First-principles data

[r2SCAN meta-GGA] Ag2CuAl3 [Cmmm]: electronic density of states near the Fermi level (within about 0.2 eV) = 0.351 states/eV per atom
[r2SCAN meta-GGA] VPd3 [Pm-3m], +2.25% uniaxial strain along [111], other dimensions held (remark: not the ground state): electronic density of states near the Fermi level (within about 0.2 eV) = 0.882 states/eV per atom, average electron speed at the Fermi level = 2.961 10⁵ m/s, DOS spin polarization near EF = 55.35 %, maximum spin magnetic moment on a single atom = 1.805 Bohr magnetons, applied uniaxial stress (σ > 0 for tension) = 6.573 GPa
[GGA-PBEsol] MgTiRu2 [P4/mmm]: electronic density of states near the Fermi level (within about 0.2 eV) = 0.946 states/eV per atom, average electron speed at the Fermi level = 3.821 10⁵ m/s, G_Hill = 77.48 GPa, Young's modulus (Voigt–Reuss–Hill average) = 200.8 GPa, C11 = 294.3 GPa, C12 = 122.9 GPa
[OFR2] GeZr3C3Sn [Amm2], with the lattice vectors of GeTa3C3Sn: electronic density of states near the Fermi level (within about 0.2 eV) = 0.301 states/eV per atom
[GGA-PBEsol] Pd3AgCu2 [P-3m1], sheared by +3.6% between the [11-20] and [0001] axes: electronic density of states near the Fermi level (within about 0.2 eV) = 0.485 states/eV per atom, energy difference ΔE with respect to the unstrained lattice = 2.972 meV atom⁻¹, shear stress τ = 1.907 GPa
[r2SCAN+SOC] Ti4CN2 [I4/mmm]: electronic density of states near the Fermi level (within about 0.2 eV) = 0.586 states/eV per atom
[HSE06 hybrid DFT] HfMn3P2 [I4mm], with the lattice vectors of HfTi3P2: electronic density of states near the Fermi level (within about 0.2 eV) = 0.260 states/eV per atom, DOS spin polarization near EF = 0.40 %, maximum spin magnetic moment on a single atom = 4.137 Bohr magnetons
[r2SCAN-L] Ru2PtAg [Pmmm]: electronic density of states near the Fermi level (within about 0.2 eV) = 1.295 states/eV per atom, average electron speed at the Fermi level = 3.024 10⁵ m/s
[HSE06 hybrid DFT] Ir2RhAl3 [Cmmm], -1% biaxial strain in the (001) plane (remark: doubtful: the average over energy may be far from the value at the Fermi level itself, and can even change the other way): electronic density of states near the Fermi level (within about 0.2 eV) = 0.146 states/eV per atom
[DFT-LDA] CdAg5 [P4/mmm]: electronic density of states near the Fermi level (within about 0.2 eV) = 0.278 states/eV per atom
[HSE06 hybrid DFT] PtRhSi [F-43m]: electronic density of states near the Fermi level (within about 0.2 eV) = 0.263 states/eV per atom, average electron speed at the Fermi level = 11.05 10⁵ m/s, G_Hill = 85.76 GPa, Young's modulus (Voigt–Reuss–Hill average) = 229.7 GPa, C11 = 456.2 GPa, C12 = 128.9 GPa
[HSE03] V2Fe [Fddd]: electronic density of states near the Fermi level (within about 0.2 eV) = 0.538 states/eV per atom